Computed values

Task: estimate the r2SCAN with a full core hole result for an O atom (neighbours Ga at 1.82 Å (which has 5 O), Ga at 1.94 Å (5 O), In at 2.18 Å (6 O)) in a-InGaZnO4 obtained at a quenching rate of 270 K ps⁻¹ (defect-free, quenched sample 5, rearranged to a lower form, 1 eV broadening, energy scale calibrated to ZnO's measured peak) (remark: not checked against measurements; a learned potential made the glass).
Answer: O K-edge absorption cross section at the 1st of 2 peaks 0.99 Mb and O K-edge absorption cross section at the 2nd of 2 peaks 0.78 Mb

Task: estimate the RPBE//r2SCAN+rVV10 result for the removal of one surface atom as CO(g) on diamond(111), with one H on each top C atom, after adsorbing 2.3 O per nm² (0.88 nm² cell) (remark: not checked against measurements; an upper bound).
Answer: removal energy at the easiest site found, with any ligands taken from the surface 4.03 eV

Q: What does RPBE//rev-vdW-DF2 give for HI adsorbed on Ru(0001) with an Cl precoverage of 5.9 nm⁻² (1.02 nm² cell) (remark: the same calculation in rev-vdW-DF2 missed its lab check on clean surfaces)?
A: The energy of adsorption (negative = exothermic) is -0.12 eV.

Q: What does DFT-r2SCAN give for a Ga atom (neighbours O at 1.80, 1.85 and 1.87 Å; H at 1.57 Å; nearest metal Zn at 3.00 Å; 1.57 Å from the defect) at an O vacancy holding two H (charge 0; as two H on metals; the missing O was bonded to 2 Ga and 1 Zn; nearest metals Ga at 1.7 Å, Ga at 2.0 Å, Zn at 2.4 Å, Zn at 3.0 Å and Zn at 3.3 Å) in amorphous Ga-Zn oxide (Ga:Zn = 1:1) (remark: not checked against measurements; a learned potential made the glass; with the core hole its sign may differ)?
A: The initial-state Ga 1s core-level shift (CLS) from the mean Ga binding energy in the defect-free film is -0.33 eV and the defect-induced initial-state shift in the Ga 1s binding energy of the same atom is 0.01 eV.

Q: What does RPBE//rev-vdW-DF2 give for SiH3SiHSiH3 adsorbed on the Cl-precovered (8.1 nm⁻²), Si-terminated (112) surface of tetragonal MoSi2 (1.24 nm² cell) (remark: the same calculation in rev-vdW-DF2 missed its lab check on clean surfaces; the surface itself rearranges; the layer rearranges into a higher form than its reference, and a lower one may exist; the layer has a lower arrangement that the search missed; may include a further rebuilding of the surface)?
A: The ΔE_form (ref. SiH4(g) and H2(g)) is 1.02 eV and the change in adsorbate binding energy from the clean surface (positive = weakened, negative = strengthened) is 1.30 eV.

Q: What does DFT-r2SCAN give for Pb on Zn's site in zinc-blende ZnSe (F-43m) (net spin 0 μB at charge +2 and 1 μB at charge +1)?
A: The ΔQ (+2/+1) is 2.39 amu^½ Å and the largest shift in atomic position between the relaxed +2 and +1 charge states is 0.10 angstrom.

Q: What does r2SCAN+rVV10 give for a surface O atom (bonded to H and 2 Al, and to Ga of the adsorbate; donating 2 H bonds to O; level with the adsorbate-free surface's top heavy atom; one of 3 alike) beside the adsorbed product of the step O-H* + Ga2Cl6 → O-Ga2Cl5* + HCl on hydroxylated α-Al2O3(0001), with 15.3 bridging OH per nm² (coverage 0.73 per nm²) (remark: the product may have lower forms)?
A: The O–H bond length is 0.99 angstrom, the length of the shortest oxygen–aluminum bond is 1.89 angstrom, the maximum bond distance r_max(O–Al) is 2.02 angstrom, the r(O_surf–Ga_ads) is 2.02 angstrom and the shortest donated H···O hydrogen-bond length is 2.04 angstrom.

Task: estimate the DFT-PBEsol result for randomly placed Mg atoms on Ti sites in TiSi2 (Fddd) (11.9 per 100 lattice sites, or 36% of the Ti sites).
Answer: typical nearest-neighbour Mg–Mg separation 3.20 angstrom, typical interatomic distance from magnesium to the closest titanium atom 3.20 angstrom, typical interatomic distance from magnesium to the closest silicon atom 2.63 angstrom, typical nearest-neighbour Ti–Ti separation 3.22 angstrom, typical interatomic distance from titanium to the closest silicon atom 2.54 angstrom and typical nearest-neighbour Si–Si separation 2.51 angstrom

Q: What does HSE06 on r2SCAN geometries give for an In atom (bonded to 6 O; 3.71 Å from the defect) at interstitial H (charge +1; as a hydroxyl; nearest metals Zn at 2.4 Å, Zn at 2.4 Å, Zn at 2.5 Å, Ga at 2.6 Å and Zn at 2.6 Å) in amorphous In-Ga-Zn oxide (In:Ga:Zn = 1:3:6) (remark: such values missed their lab check, which had only other elements; a learned potential made the glass)?
A: The C_Q (e²qQ/h) of ¹¹⁵In is -309 MHz.

Q: What does TASK give for an oxygen vacancy with H added, close to the interface between Al2O3 and 4H-SiC(0001) (0.8 Å into the amorphous Al2O3 from interface 1, the Si face, (0001), of 4H-SiC against Al2O3) (remark: one site in one model; includes a wider rearrangement of the stack; the same calculation in HSE06 missed its lab check)?
A: The defect level (+1/-1) above EV of 4H-SiC is 2.91 eV.

Q: What does DFT-HSE06 give for F on C's site in 3C-SiC (F-43m) (charge +2, 1 unpaired electron) (remark: from a small supercell, whose images affect the defect strongly)?
A: The nearest-neighbor F–Si distance is 1.83 angstrom and the F–Si distance (2nd to 4th nearest Si atoms) is 2.31 angstrom.

Task: estimate the DFT-r2SCAN result for decohesion between adjacent (01-11) planes in O2 Si1 (P3_121) (α-quartz structure, cut between atomic planes 0.94 Å apart, with O outermost on both sides) (remark: the indices depend on the axes' setting, which may be turned 180° about c from the usual one).
Answer: unrelaxed separation energy at an opening displacement of 0.15 Å 0.255 J m-2, unrelaxed separation energy at an opening displacement of 0.3 Å 0.815 J m-2, unrelaxed separation energy at an opening displacement of 0.45 Å 1.482 J m-2, unrelaxed separation energy at an opening displacement of 0.6 Å 2.154 J m-2, unrelaxed separation energy at an opening displacement of 0.8 Å 2.976 J m-2 and unrelaxed separation energy at an opening displacement of 1.05 Å 3.834 J m-2

Q: What does HISS + one-dimensional multiphonon theory with HSE06 coupling give for the Ca(Al)-V(Al) complex in wurtzite AlN (P6_3mc) (net spin 0 μB at charge 0 and 1 μB at charge -1) (remark: a lower electronic state was found; from an extrapolated curve; other routes probably dominate; such values missed their lab check badly, and real capture can be far faster)?
A: The direct multiphonon hole capture cross-section at room temperature, charge state -1 is 1.7e-18 cm².

Q: What does DD-PBE0 on HSE06 geometries give for the Ca(Hf)-N(O) complex in monoclinic HfO2 (charge +1, spin 1, on the O site with 3 Hf at a mean 2.08 Å, about C1 symmetry, nucleus: O with 4 Hf at 2.13 to 2.28 Å, 2.54 Å from the atom with the most spin)?
A: The ¹⁷O hyperfine coupling (Axx + Ayy + Azz)/3 is -2.40 MHz, the anisotropic part b of the ¹⁷O hyperfine interaction (A∥ = a_iso + 2b) is -1.78 MHz, the quadrupolar coupling constant χ of oxygen-17 is -1.08 MHz and the Voronoi atomic spin population ρ is 0.019 electrons.

Q: What does DFT-HSE06 give for a He(i) center in zinc-blende ZnS (F-43m) (in the lowest form on its migration path) (remark: not checked against measurements)?
A: The elastic dipole P at charge 0, with Pij = P δij (positive for expansion of the host) is 2.1 eV.

Q: What does RPBE//rev-vdW-DF2 give for splitting of chemisorbed CH3CCH2 into adsorbed CH3CCH and a hydrogen adatom on Al-terminated Ni2Al3(10-11) (remark: not checked against measurements)?
A: The reaction energy at infinite separation of the adsorbed species is -0.36 eV.